Within DD-PBE0 on HSE06 geometries, Cr on Al's site in α-Al2O3 (R-3c) (charge -1, spin 2, about C1 symmetry, nucleus: Al with 6 O at 1.85 to 1.99 Å, 3.47 Å from the atom with the most spin) is found to have a quadrupole coupling eQVzz/h of ²⁷Al of -5.93 MHz and a net spin on the atom (in its Voronoi cell) of 0.003 electrons.
Within HSE06 on r2SCAN geometries, an O atom (bonded to 2 Ga and 1 Zn; to 1 In, 2 Ga and 1 Zn without the defect; 2.68 Å from the defect) at an O vacancy (charge +2; the missing O was bonded to 1 In and 2 Ga; nearest metals Ga at 2.1 Å, Ga at 2.3 Å, In at 3.2 Å, In at 3.4 Å and Ga at 3.5 Å) in amorphous phase of In-Ga-Zn-O with 1:2:1 cation stoichiometry (remark: such values missed their lab check; a learned potential made the glass; the structure isn't a minimum in HSE06; includes a lasting rearrangement of the glass) is found to have a quadrupole coupling C_Q of ¹⁷O of 5.55 MHz.
the gas-phase ion-pair formation e⁻ + VEt4 → VEt3⁺ (rearranged) + C2H5⁻ + e⁻ was studied in ωB97M-V//ωB97X-D3(BJ) (remark: not checked against measurements), where its thermochemical threshold energy at 0 K equals 8.50 eV.
Within r2SCAN meta-GGA, Ru at the [11̄0] Σ11 (113) symmetric tilt grain boundary in bcc Mo (solute at the most compressed Mo site of the GB, 1 atom per 0.99 nm²) (remark: this method missed its lab check) is found to have a segregation energy from a substitutional site in bulk Mo (negative if bound) of -1.11 eV.
the reaction Ir(cod)(Cp)* → Ir(cyclo[CCHCHCHCH])(cod)* + H* on Ir(211) precovered with 7.7 NH per nm² (1.82 nm² cell, cod: 1,5-cyclooctadiene) was studied in harmonic transition-state theory on r2SCAN+rVV10//rev-vdW-DF2 (remark: the same calculation in rev-vdW-DF2 missed its lab check on clean surfaces' barriers; any barrier to entering the layer is left out; may be too fast, as any rise to the separated fragments isn't counted), where its log10 of the reaction probability per collision from the gas (300 °C, if the layer doesn't block it) equals -0.6.
Within DFT (PBEsol), a N interstitial adjacent to an Al vacancy defect in niobium trialuminide (I4/mmm) (empty 2b Al site, TiAl3-type (D0_22) structure) (remark: not checked against measurements) is found to have a formation energy relative to that of N's most stable site (extreme Al-rich limit, where a native defect costs no energy) of 2.48 eV, a formation energy relative to that of N's most stable site (extreme Nb-rich limit, where a native defect costs no energy) of 0.29 eV and a formation energy relative to that of N's most stable site (chemical potentials midway between their two extremes) of 0.80 eV.
A C atom (bonded to 3 H and Al; one of 2 alike) of intact adsorbed AlMe2Cl on Si(100)-(2×1) with the dangling bond of every dimer atom saturated by one F (surface concentration Γ = 0.85 nm⁻²) was studied in PBEsol ΔSCF on r2SCAN+rVV10 geometries (remark: not checked against measurements; at best metastable, as a reacted form is lower), where its core-level C 1s binding-energy shift (relative to C bonded to 3 H and Al in gaseous AlMe2Cl) equals -0.86 eV.
Al-site Li adjacent to Al-site Mg in wurtzite aluminum nitride (charge 0, spin 3/2, about Cs symmetry, nucleus: Al with 4 N at 1.87 to 1.89 Å, 3.74 Å from the atom with the most spin, mean of 2 alike) was studied in DD-PBE0 on HSE06 geometries (remark: the isotropic part lacks core polarization), where its isotropic ²⁷Al hyperfine coupling a equals -8.81 MHz and its axial ²⁷Al hyperfine coupling b (A∥ = a + 2b) equals 0.36 MHz.
Within DD-RSH-CAM, Zr-site Cr in zircon (ZrSiO₄) (remark: this charge state isn't settled) is found to have a distance from the Cr atom to its nearest neighbour, O (charge +2) of 1.93 Å, a displacement of the Cr atom from the lattice site (charge +2) of 0.28 Å, a distance from the Cr atom to its nearest neighbour, O (charge +1) of 1.94 Å, a displacement of the Cr atom from the lattice site (charge +1) of 0.28 Å, a distance from the Cr atom to its nearest neighbour, O (charge -1) of 1.97 Å and a displacement of the Cr atom from the lattice site (charge -1) of 0.39 Å.
An O atom (bonded to 2 In and 2 Zn; 3.47 Å from the defect) at an O vacancy (charge 0; the missing O was bonded to 1 In, 1 Ga and 2 Zn; nearest metals In at 1.5 Å, Zn at 1.8 Å, Ga at 2.0 Å, Zn at 2.5 Å and Ga at 3.6 Å) in amorphous phase of In-Ga-Zn-O with 1:3:2 cation stoichiometry was studied in r2SCAN meta-GGA (remark: such values missed their lab check; a learned potential made the glass), where its quadrupole coupling C_Q of ¹⁷O equals 1.95 MHz and its field-gradient asymmetry η equals 0.65.
An Ar interstitial in α-gallium(III) oxide was studied in r2SCAN with HSE06 band edges (remark: the carriers may be the host's own; a lower state may be missing; the host's gap may be too narrow; the carriers probably lie mostly on the host's atoms), where its transition level above valence band (+2/0) equals 2.38 eV and its transition level below conduction band (+2/0) equals 2.26 eV.
Within r2SCAN on r2SCAN+rVV10 geometries, the adsorbed product of the step AlMe2(OiPr) → AlMe(OiPr)* + Me* on pristine wurtzite ZnO(101̄0) (surface concentration Γ = 0.75 nm⁻²) (remark: the product may have lower forms) is found to have a shift of the vacuum level by the adsorbate (relative to the adsorbate-free surface) of -0.30 eV.
the reaction Si3H8* → SiH3SiH2SiH2* + H* on Si-terminated NbSi2(10-12) precovered with 7.8 CH3 per nm² (1.53 nm² cell) was studied in harmonic transition-state theory on rev-vdW-DF2 (remark: this method missed its lab check on clean surfaces' barriers; the surface itself rearranges; it may split as it lands; may include a further rebuilding of the surface; getting through the layer probably has a higher barrier), where its log10 of the forward rate constant in s⁻¹ (200 °C) equals 11.8, its log10 of the forward rate constant in s⁻¹ (300 °C) equals 11.6 and its log10 of the forward rate constant in s⁻¹ (400 °C) equals 11.5.
Ru(CO)4 adsorbed on Ru/Si-terminated CsCl-type RuSi(110) precovered with 14.4 Si per nm² (0.97 nm² cell) was studied in rev-vdW-DF2 (remark: this method missed its lab check on clean surfaces; an adsorbed state may be short-lived; it may split as it lands), where its change in adsorption energy from the clean surface (positive if weaker) equals 1.21 eV.
Within LAK on r2SCAN geometries, an O atom (bonded to 3 Ga; 3.96 Å from the defect) at an O vacancy with one H 3.4 Å away (charge +1; as H on metal; the missing O was bonded to 2 Ga and 1 Zn; the metals nearest to the vacant site are Ga at 1.7 Å, Ga at 2.0 Å, Zn at 2.1 Å, Ga at 3.3 Å and Zn at 3.4 Å) in non-crystalline Ga-Zn oxide of metal composition Ga:Zn = 2:1 (remark: such values missed their lab check; a learned potential made the glass) is found to have a quadrupole coupling C_Q of ¹⁷O of 5.85 MHz.
An O atom (bonded to 2 In, 1 Ga and 1 Zn; 3.28 Å from the defect) at interstitial H (charge -1; as H on metal; nearest metals In at 1.7 Å, Ga at 2.6 Å, In at 2.7 Å, Ga at 2.8 Å and Zn at 2.8 Å) in amorphous In-Ga-Zn oxide (In:Ga:Zn = 1:4:1) was studied in r2SCAN meta-GGA (remark: such values missed their lab check; a learned potential made the glass; usually not the lowest form at this charge), where its quadrupole coupling C_Q of ¹⁷O equals 2.14 MHz and its field-gradient asymmetry η equals 0.73.
Within DFT (PBEsol), the antipolar Pbca phase of Hf₀.₅Zr₀.₅O₂ with 12.5% cation-site Y and 6.25% anion-site F substitution (fully relaxed, single Hf₁₄Zr₁₄Y₄O₆₀F₄ SQS) (remark: not checked against measurements) is found to have an energy relative to the polar Pca21 phase of -9.6 meV per formula unit.
Within HSE06 hybrid DFT, O-site S adjacent to Si-site Zr in α-quartz silicon dioxide (P3₂21) (charge +1, spin 1/2, about C1 symmetry, nucleus: O with 1 Si at 1.61 Å and 1 Zr at 1.94 Å, 2.82 Å from the atom with the most spin) is found to have an isotropic ¹⁷O hyperfine coupling a of -14.7 MHz, an axial ¹⁷O hyperfine coupling b (A∥ = a + 2b) of -5.28 MHz, a quadrupole coupling eQVzz/h of ¹⁷O of -2.76 MHz, a field-gradient asymmetry η of 0.22, a net spin on the atom (in its Voronoi cell) of 0.034 electrons and a net s spin on the atom (in its PAW sphere) of 0.002 electrons.
Zr-site Nb in monoclinic zirconium dioxide (P2₁/c) (total spin moment of 1 μB in the 0 charge state and 2 μB in the -1 charge state) was studied in r2SCAN meta-GGA (remark: from an extrapolated curve; such values missed their lab check), where its relaxation energy (charge -1, from the geometry of charge 0) equals 0.64 eV and its Huang Rhys factor (charge -1, from the geometry of charge 0) equals 11.
An ordered monolayer of the sulfonic acid C8H18O3S (R-SO3H → RSO3* + H*, R = octyl, H* on a surface anion) on adsorbate-free rutile-type TiO₂(110) (1-molecule cell, 2.61 molecules/nm²) was studied in rev-vdW-DF2 (remark: not checked against measurements; sensitive to the slab's thickness), where its reaction energy per molecule (from the uncoated surface and the gas, negative if favourable) equals -2.73 eV and its reaction energy per area (from the uncoated surface and the gas, negative if favourable) equals -7.1 eV/nm².
isolated Sr atom on defective free-standing ML 1T-PtS₂ (one V_S, upper S sublayer) was studied in rev-vdW-DF2 on r2SCAN+rVV10 geometries (remark: the same calculation in r2SCAN+rVV10 missed its lab check), where its binding energy (at its deepest site, against the free atom, positive if bound) equals 3.89 eV, its energy relative to the free atom (at the transition state for passing through) equals -1.03 eV, its energy relative to an adatom on the pristine sheet (at its deepest site) equals -1.39 eV and its energy relative to an adatom on the pristine sheet (at the transition state for passing through) equals 1.47 eV.
An O atom (bonded to 2 In and 1 Ga at 1.79 to 2.20 Å) in amorphous phase of In-Ga-Zn-O with 4:1:1 cation stoichiometry (pristine structure from quench run 7) was studied in r2SCAN with semicore states (remark: such values missed their lab check; a learned potential made the glass), where its quadrupole coupling C_Q of ¹⁷O equals 3.83 MHz.
Nb impurity in tantalum monocarbide (Fm3̄m) (Δμi ≤ 0 and vacancy E_f ≥ 0 as the only bounds on the rich limits, no limits from other compounds) was studied in RPBE on r2SCAN geometries (remark: not checked against measurements), where its equilibrium activation energy of diffusion as an interstitial, from its most stable site (Ta-rich) equals 12.65 eV and its equilibrium activation energy of diffusion as an interstitial, from its most stable site (C-rich) equals 13.07 eV.
Within HISS, interstitial H near the Si(110)/SiO₂ interface (4.4 Å from interface 1 in a-SiO₂, bonded to 1 O for q = +1 and to 1 Si for q = -1) (remark: one site in one model; one charge is only metastable; its depth differs with its charge; the same calculation in HSE06 missed its lab check) is found to have a transition level above valence band of Si (+1/0) of 1.76 eV.
Within r2SCAN meta-GGA, an Al atom (bonded to 1 N at 1.84 Å and 7 Ti at 2.79 to 3.17 Å; bonded to the added N; in the electrode's outer plane) at N on O's site (1.6 Å into the amorphous HfO2 from the electrode's outer plane) in a stack of HfO₂ (amorphous) contacted on both sides by Ti₃AlC(001) (remark: one small model of the interface; the stack's own moments are left out) is found to have a Bader charge of Al (ground state) of -0.04 e.
Within LAK on r2SCAN geometries, anatase TiO₂ (I41/amd) doped with F on 0.781% of the O sites (4.6×10²⁰ cm⁻³) (neutral dopants on a regular lattice, r2SCAN cell of the dopant-free crystal, SOC off) (remark: the same calculation in HSE06 missed its lab check) is found to have an optical effective mass along c (undoped host with as many electrons in rigid bands) of 5.13 m_e and an optical effective mass perpendicular to c (undoped host with as many electrons in rigid bands) of 0.563 m_e.
gaseous Ga(NEtMe)2 (name: bis(ethylmethylamido)gallium) was studied in binary-encounter-Bethe (BEB) theory on G0W0 levels//ωB97X-D3(BJ) (remark: not checked against measurements), where its total electron-impact ionization cross section at 50 eV equals 25.4 Å², its total electron-impact ionization cross section at 70 eV equals 26.8 Å², its total electron-impact ionization cross section at 100 eV equals 26.0 Å², its total electron-impact ionization cross section at 200 eV equals 20.7 Å², its total electron-impact ionization cross section at 500 eV equals 12.4 Å² and its total electron-impact ionization cross section at 1000 eV equals 7.58 Å².
interstitial H near the Ge(110)/GeO₂ interface (Δz = 2.4 Å into Ge from interface 2, 2 Ge bonded in the +1 state, 1 Ge in the -1 state) was studied in r2SCAN meta-GGA (remark: one site in one model; the same calculation in HSE06 missed its lab check), where its effective correlation energy U (charge 0) equals -0.47 eV.
An O atom (bonded to 4 In; 3.46 Å from the defect) (the lower in coupling of 2 such) at an O vacancy (charge 0; the missing O was bonded to 2 In and 1 Zn; nearest metals In at 1.5 Å, In at 1.9 Å, Zn at 2.1 Å, Zn at 3.6 Å and In at 3.6 Å) in non-crystalline In-Zn oxide of metal composition In:Zn = 2:1 was studied in r2SCAN meta-GGA (remark: such values missed their lab check; a learned potential made the glass; includes a lasting rearrangement of the glass), where its quadrupole coupling C_Q of ¹⁷O equals -2.81 MHz and its field-gradient asymmetry η equals 0.47.
Mn2 on S-deficient monolayer MoS₂ (freestanding, one S vacancy per 16 top S sites) (most stable structure located, not reacted with the substrate) was studied in r2SCAN+rVV10 (remark: this method missed its lab check; the flat form isn't level), where its binding energy per atom against free atoms (positive if bound) equals 2.63 eV.
Within LAK on r2SCAN geometries, an O atom (bonded to 2 In and 1 Ga; to 3 In and 1 Ga without the defect; 3.72 Å from the defect) at interstitial H (charge +1; as a hydroxyl; nearest metals In at 2.5 Å, In at 2.6 Å, In at 2.7 Å, Ga at 2.8 Å and Ga at 2.8 Å) in non-crystalline In-Ga oxide of metal composition In:Ga = 1:1 (remark: such values missed their lab check; a learned potential made the glass; includes a lasting rearrangement of the glass) is found to have a quadrupole coupling C_Q of ¹⁷O of 2.64 MHz.
a single interstitial Rh atom in a-Y₂Si₂O₇ (εF = Eg/2, referenced to the VBM) was studied in r2SCAN+rVV10 on r2SCAN geometries (remark: not checked against measurements; a learned potential made the glass), where its most stable charge state equals 1 e.